When Ga2MgBr2Cl6 (#147) is calculated with r2SCAN+rVV10 shifted to the HSE06 gap, the refractive index at 589 nm (across c) is 1.67 and the refractive index at 589 nm (along c) is 1.73. We ran r2SCAN+rVV10 shifted to the HSE06 gap on ZrSc3K3Se8 (#166) and found that its refractive index at 589 nm (across c) is 3.04 and its refractive index at 589 nm (along c) is 2.49. We ran r2SCAN+rVV10 shifted to the HSE06 gap on BiGdO2Br2 (#99) and found that its refractive index at 589 nm (across c) is 2.40 and its refractive index at 589 nm (along c) is 2.26. When ordered Mg0.5Zn0.5TiO3 (#15) is calculated with r2SCAN shifted to the HSE06 gap, the refractive index at 589 nm (at 35° from c) is 1.96, the refractive index at 589 nm (along b) is 2.03 and the refractive index at 589 nm (at 46° from a) is 2.09. When NiCaGe2O6 (#14) is calculated with r2SCAN+U shifted to the HSE06 gap, the refractive index at 589 nm (perpendicular to the ab plane) is 1.86, the refractive index at 589 nm (along b) is 1.86 and the refractive index at 589 nm (along a) is 1.89. We ran r2SCAN shifted to the HSE06 gap on ScAuCaS3 (#63) and found that its refractive index at 589 nm (along a) is 2.53, its refractive index at 589 nm (along b) is 2.51 and its refractive index at 589 nm (along c) is 2.91. We ran r2SCAN+rVV10 shifted to the HSE06 gap on C6H8MnO4 (#15) and found that its refractive index at 589 nm (nearly perpendicular to the bc plane) is 1.56, its refractive index at 589 nm (along b) is 1.61 and its refractive index at 589 nm (at 4° from c) is 1.66. We ran r2SCAN+rVV10 shifted to the HSE06 gap on C10H8I2N2Pd (#15) and found that its refractive index at 589 nm (at 26° from c) is 1.79, its refractive index at 589 nm (along b) is 2.40 and its refractive index at 589 nm (at 45° from a) is 2.46. When Rb3La3PaS8 (R-3m) is calculated with r2SCAN+rVV10 shifted to the HSE06 gap, the refractive index at 589 nm (across c) is 2.18 and the refractive index at 589 nm (along c) is 1.98. When LiYOTe (P4/nmm) is calculated with r2SCAN shifted to the HSE06 gap, the refractive index at 589 nm (across c) is 2.60 and the refractive index at 589 nm (along c) is 2.48. When C19H12BrN (#2) is calculated with r2SCAN+rVV10 shifted to the HSE06 gap, the refractive index at 589 nm (at 23° from a) is 1.71, the refractive index at 589 nm (at 34° from c) is 2.15 and the refractive index at 589 nm (at 53° from b) is 2.36. We ran r2SCAN+rVV10 shifted to the HSE06 gap on Hg2CaRb2Se4 (#12) and found that its refractive index at 589 nm (at 10° from c) is 2.54, its refractive index at 589 nm (along b) is 2.85 and its refractive index at 589 nm (at 29° from a) is 2.87.